Calculated properties

crystal	symmetry	theory	elastic Debye temperature θ$_{D}$ [K]
Cd$_{2}$TiSe$_{2}$S$_{2}$	Fmm2	DFT-PBEsol	178.0
CaYCuZn	F-43m	DFT-PBEsol	293.7
MgSi	Pnma	DFT-PBEsol	448.1
ordered CsLi$_{2}$P$_{0.5}$Sb$_{0.5}$	Pmm2	PBEsol+D3(BJ)+SOC	211.3
Ba4HfGe3O12	P4/mmm	DFT (r2SCAN)	554.9
In$_{3}$AsSb$_{2}$	P3m1	DFT (r2SCAN)	214.1
K$_{2}$AuBr$_{2}$Cl$_{2}$	Cmmm	optB88-vdW	157.6
MgYAuGa	F-43m	DFT-PBEsol	236.7